First-principles data

Within HSE06 on r2SCAN+rVV10 geometries, polar orthorhombic (Pca21) ZrO2 with La on 6.25% of the cation sites and compensating vacancies on 1.56% of the O sites, with the dopants filling adjacent cation planes in turn, normal to the polar phase's b axis (stress-free, Zr30La2O63 cell) (remark: not checked against measurements) is found to have a computed bandgap energy (counting any defect levels) of 4.94 eV.
isolated Sb adatom on an unsupported 1T-PtSe$_{2}$ monolayer was studied in dielectric-dependent range-separated hybrid r2SCAN (remark: such values missed their lab check), where its (0/+1) donor level above the valence band equals 0.71 eV, its (0/+1) donor level below the conduction band equals 1.76 eV, its vacuum-aligned ε(+1/0) equals -5.73 eV, its (-1/0) acceptor level above the valence band equals 1.28 eV, its (-1/0) acceptor level below the conduction band equals 1.19 eV and its vacuum-aligned ε(0/-1) equals -5.16 eV.
The reaction Si-O + NH3 → Si-NH2 + H-O of one molecule with one Si-O bond in bond-switch-generated a-SiO$_{2}$ of normal density (mean from a sample of 3 typical bonds) was studied in rev-vdW-DF2 on r2SCAN+rVV10 geometries (remark: barely checked against measurements; the glass is a bond-switching model; probably about 0.2 eV too low, to judge by coupled cluster on molecules; at some sites the attacked bond doesn't fully break; at some sites it includes the molecule's move from another atom, where it may react more easily), where its activation energy E$_{a}$ from the lowest-energy pre-reaction state at the bond equals 1.90 eV.
Within a collision-limit estimate on PBE0-D3(BJ), the gas-phase reaction GeMe3(NCO) → GeMe3 + NCO (remark: not checked against measurements) is found to have a log10 of the upper limit to the high-pressure-limit rate constant (s⁻¹) at 200 °C of -30.0, a log10 of the upper limit to the high-pressure-limit rate constant (s⁻¹) at 300 °C of -21.6 and a log10 of the upper limit to the high-pressure-limit rate constant (s⁻¹) at 400 °C of -15.7.